DFT results

copper in Fm-3m, Mg_Cu–Cl_Cu defect pair, cell with 108 lattice sites, actual separation 4.42 Å, nominal site separation 4.37 Å, 2 mutual host neighbours | PBEsol on rescaled r²SCAN geometries (remark: the same calculation in r2SCAN missed its lab check on indium's pairs in Cu and Ag) | binding energy (positive if they attract): 0.006 eV
one Mg atom on free-standing pristine monolayer 1T-SnS2 | RPBE on r²SCAN+rVV10 geometries (remark: the same calculation in r2SCAN+rVV10 missed its lab check) | binding energy (at its deepest site, against the free atom, positive if bound): 1.74 eV
Ru on free-standing pristine 1L h-BN under +2% biaxial strain (tensile) | r²SCAN+rVV10 (remark: this method missed its lab check) | binding energy (at its deepest site, against the free atom, positive if bound): 1.07 eV | energy relative to the free atom (at the transition state for passing through): 4.21 eV | energy relative to bulk Ru (at its deepest site): 5.60 eV | energy relative to bulk Ru (at the transition state for passing through): 10.89 eV
aluminum in Fm-3m, N–N interstitial–interstitial complex, supercell: 108 sites, separation: 3.20 Å, shared host neighbors: none, Al neighbors of each N: 4 | PBEsol on rescaled r²SCAN geometries (remark: not checked against measurements; takes r2SCAN's k-mesh correction, which is too large for this functional; the interaction reaches far, so further shells and periodic images may matter) | binding energy (positive if they attract): 0.168 eV
ruthenium in P63/mmc, interstitial C paired with Al substituting for Ru, cell with 96 lattice sites, defect–defect distance 4.51 Å, 1 bridging host atom, C 6-fold coordinated to Ru | PBEsol on rescaled r²SCAN geometries (remark: not checked against measurements; the interaction reaches far, so further shells and periodic images may matter) | binding energy (positive if they attract): 0.091 eV